Computed values

an O vacancy near the nitrided SiO₂/4H-SiC interface (polar faces) (in a-SiO₂ at a distance of 0.9 Å from interface 1, where the 4H-SiC (0001) Si face meets nitrided SiO₂, position coordinated to 2 Si) was studied in DFT-HSE06 (remark: one site in one model; shallow levels aren't counted), where its favored charge state with the Fermi energy at the 4H-SiC VBM equals 2 e and its stable charge state at the CBM of 4H-SiC equals 0.00 e.